(010)-oriented orthorhombic Ge₃PdSr₂ surface (space group Fmmm); r2SCAN; electron work function: 1.8 eV
rhombohedral Ba₂HgO₃ (space group R-3m); HSE06; volume: 23 Å3/atom
rhombohedral Au₆Pd (space group R-3m); PBEsol; mass density: 18.31 g/cm³; formation energy with respect to competing phases: 30 meV per atom; density of states at the Fermi energy: 0.31 per eV per atom
orthorhombic InIrZn (space group Pmmm); RPBE; energy of adsorption of OH (GGA-RPBE): -0.05 eV; Cl adsorption energy (RPBE): -0.85 eV; RPBE-calculated ΔE_ads(Cl) − ΔE_ads(OH): -0.797 eV
rhombohedral ordered ScTe₀.₅S₀.₅ (space group R-3m); r²SCAN+rVV10; magnetic moment per atom: 0.0 Bohr magnetons per atom
(001)-oriented orthorhombic Co₂Er₃Ga₉ surface (space group Immm); r2SCAN (remark: on (001), O next to Er, H to Er and Ga); dissociation barrier of adsorbed H₂O (r2SCAN): 0.45 eV; EFS(H₂O dissociation, adjacent fragments, r²SCAN): -1.64 eV; energy of the H₂O dissociation transition state with the r2SCAN functional: -0.528 eV
tetragonal CsO₈Sn₄ (space group I4/m); r2SCAN; magnetic moment per atom: 0.0 Bohr magnetons per atom
Ba3CaZn2 (space group P4mm); PBEsol; magnetic moment per atom: 0.0 Bohr magnetons per atom
2H delafossite AlCuO₂; DD-r²SCANH with spin-orbit coupling; computed Eg: 4.0 eV
Ba3Sn2 (space group P43212); r2SCAN; bulk modulus B: 28 GPa
(001)-oriented orthorhombic Ir₂S₂Sc₇ surface (space group Imm2); r²SCAN+rVV10; surface energy γ: 1.3 J/m2
(1-10)-oriented triclinic Bi₁₆O₄₀S₇Ti surface (space group P1); r2SCAN; surface energy γ: 0.6 J/m2